[PBEsol+DMFT] Sr2Cr3As2O2 (I-4m2), at 12 GPa: largest lasting moment of a d shell in the paramagnet = 3.348 μB, largest instantaneous moment of a d shell = 3.553 μB
[SevenNet-l3i5 (machine-learned potential)] LiSi2P3 (Imm2): lowest optical phonon at the zone centre (negative if imaginary) = 100.2 cm⁻¹
[optB88-vdW] CdHg4Se3Te2 (Imm2), (001) in-plane biaxial strain of +1.6%: volume = 31.8 Å³/atom
[r2SCAN meta-GGA] Zn5Se3Te2 (Imm2): density = 5.447 g/cm³, mean distance to the nearest neighbour = 2.494 Å, lattice constant a = 4.140 Å, lattice constant b = 20.68 Å, lattice constant c = 5.833 Å, mean distance from the Zn site to its 4 nearest neighbours = 2.534 Å